Simulation summary

r2SCAN + T-matrix and Boltzmann transport run on ZnInGaO4 (#160), lead incorporated on the zinc sublattice (Pb_Zn), ordered approximant, net defect charge +2 e, 1×10²⁶ defects/m³, e-ph scattering omitted (remark: this method missed its lab check on dopants that give free carriers; the defect's scattering is probably a little low; the real, disordered material conducts heat much less well) finished: mean phonon relaxation rate due to defect scattering at 0.5 THz = 0.054 ns⁻¹, mean phonon relaxation rate due to defect scattering at 1 THz = 1.3 ns⁻¹, mean phonon relaxation rate due to defect scattering at 1.5 THz = 19 ns⁻¹, mean phonon relaxation rate due to defect scattering at 2 THz = 150 ns⁻¹, mean phonon relaxation rate due to defect scattering at 3 THz = 69 ns⁻¹, mean phonon relaxation rate due to defect scattering at 4 THz = 70 ns⁻¹